Within rev-vdW-DF2, an ordered monolayer of the phosphonic acid C6H7O3P (R-PO(OH)2 → RPO3H* + H*, R = phenyl, H* on a surface anion) on pristine RuO2(110) (remark: not checked against measurements; r2SCAN+rVV10's magnetism here may be an artefact; a small difference, which magnifies errors; at one density or more, without spin, though the layer may be magnetic) is found to have a grafting energy per additional molecule between grafting densities of 2.55 and 3.40 nm⁻² (negative = favourable) of -1.9 eV.